First-principles data

At the DFT-r2SCAN level, hexagonal InIrY (P-62m, hexagonal) shows a minimum iridium–indium bond distance d_min of 2.75 Å and a minimum yttrium–iridium bond distance d_min of 3.01 Å.
According to r2SCAN+U+rVV10, triclinic MnNa2RbI6 (P1, triclinic) has a site-projected magnetic moment of Mn of 4.29 Bohr magnetons.
According to DFT-r2SCAN, rhombohedral V3CrMgS8 (R3m, rhombohedral) has a plasma energy of 0.89 eV, a √⟨v_F²⟩ of 1.11 ×10⁵ m/s, an electrical resistivity times electron MFP of 72.2 ×10⁻¹⁶ Ω m², a lowest plasma frequency ω_p of 0.70 eV, a largest intraband plasma frequency of 1.18 eV and a ρλ product along the best axis of 45.6 ×10⁻¹⁶ Ω m².
According to DFT-r2SCAN, orthorhombic IrRhSr (Imma, orthorhombic) has a modulus of rigidity (G) of 51.9 GPa, a Young's modulus of 139 GPa, a negative ratio of transverse to axial strain of 0.33, a density of 11.2 g/cm³, a hydrostatic bulk modulus of 139 GPa and a universal anisotropy of 0.13.